diamond cubic Si in Fd-3m, cubic, substitutional vanadium, charge -1, spin 1, about Td symmetry, nucleus: Si with 4 Si at 2.35 to 2.36 Å, 5.95 Å from the atom with the most spin, mean of 12 alike
functional: HSE06
net spin within the atom's Voronoi cell: -0.004 electrons
N_s↑ − N_s↓ in the atom's PAW sphere: -0.001 electrons
net p-electron spin within the atom's projector augmented-wave sphere: -0.001 electrons